{"compound": "fragmentation of surface-bound Mo(NH)Cl2 into surface-bound MoCl2 and NH on the (001) face of beta-Mo2N terminated by molybdenum and nitrogen", "method": "rev-vdW-DF2", "d_TS(Mo-N), breaking bond [Å]": 2.60, "magnitude of the imaginary frequency at the transition state in the rigid-slab approximation [1/cm]": 119, "net charge on the adsorbate at the saddle point (Bader partitioning) [e]": -1.28, "ZPE(TS) − ZPE(reactant state) [eV]": -0.01}
{"compound": "reaction Mo((CH3)3CN)2(N(CH3)2)2* → Mo((CH3)3CN)2(N(CH3)2)* + N(CH3)2* on Mo(110) precovered with 1.7 N(CH3)2 per nm²", "system": "slab cell with a surface area of 1.75 nm²", "method": "rev-vdW-DF2", "d_TS(Mo-N), breaking bond [Å]": 2.56, "magnitude of the imaginary frequency at the transition state in the rigid-slab approximation [1/cm]": 173, "net charge on the adsorbate at the saddle point (Bader partitioning) [e]": -1.76, "ZPE(TS) − ZPE(reactant state) [eV]": -0.09}
{"compound": "reaction Mo((CH3)3CN)2(N(CH3)2)2* → Mo((CH3)3CN)2(N(CH3)2)* + N(CH3)2* on Si-terminated tetragonal MoSi2(112)", "method": "rev-vdW-DF2", "remark": "the saddle has no imaginary mode on a rigid slab; the barrier may be too low, as DFT didn't follow the whole path", "d_TS(Mo-N), breaking bond [Å]": 3.82, "net charge on the adsorbate at the saddle point (Bader partitioning) [e]": -1.05, "ZPE(TS) − ZPE(reactant state) [eV]": -0.03}